Simulation summary

Formula, Space group, Theory, Result
KAgCl2, Pmn2_1, DFT (r2SCAN), total (electronic + ionic) dielectric constant 7.4
AgZn2GaTe4, I-4, r²SCAN+rVV10, magnetization M 0.00 μ_B/atom